Within PBEsol+DMFT, Au4Ni3 [I4/mmm] (+1.2% uniaxial strain along [100]) is found to have a highest long-lived on-site d-electron moment in the paramagnetic (PM) phase of 0.372 Bohr magnetons, a largest instantaneous d-shell magnetic moment of 1.022 Bohr magnetons and a quasiparticle mass enhancement 1/Z of 2.421.

Within optB88-vdW, Si2H6O2S [Cmcm] is found to have an electron effective mass m* of 0.99 m_0.

Within GGA-PBEsol, Al3CuSc2 [P3m1] is found to have a ΔH_f of -0.43 eV/atom.

Within HSE, Cu4BaSe3 [Cmcm] is found to have a calculated lowest direct bandgap of 0.935 eV.